First-principles data

V_O + H near the interface of a-HfO₂ on a-In₃GaZn₂O₈, depth in a-In₃GaZn₂O₈ = 2.9 Å, relative to interface 1
functional: hybrid DFT (HSE06)
remark: one site in one model; shallow levels aren't counted; the passivant doesn't stay bonded at the defect; includes a wider rearrangement of the stack; its depth differs with its charge
q for E_VBM ≤ EF ≤ E_CBM in a-In₃GaZn₂O₈: 3 e

an O vacancy near the interface of amorphous Al2O3 on amorphous In3GaZn2O8, 3.3 Å into the amorphous Al2O3 from interface 1, at a site bonded to 4 Al
functional: HISS
remark: one site in one model; shallow levels aren't counted; a lower structure may be missing
q for E_VBM ≤ EF ≤ E_CBM in a-In₃GaZn₂O₈: 2 e